Calculated properties

crystal  system  method  remark  ¹⁷O C_Q [MHz]  EFG asymmetry parameter η
amorphous form of InGaZnO4  O atom (bonded to 2 In and 1 Ga; 3.91 Å from the defect) at interstitial H (charge -1; as H on metal; nearest metals In at 1.9 Å, In at 2.0 Å, Zn at 3.3 Å, Zn at 3.3 Å and Ga at 3.3 Å)  r²SCAN  such values missed their lab check; a learned potential made the glass; usually not the lowest form at this charge  -5.01  0.80